Simulation summary

When the Nb_W+P_S complex, two substituents on neighbouring sites, in isolated free-standing monolayer 2H-WS₂ is calculated with rev-vdW-DF2 (remark: not checked against measurements), the E_b (positive means attraction) for neutral pair from neutral constituents is 0.02 eV.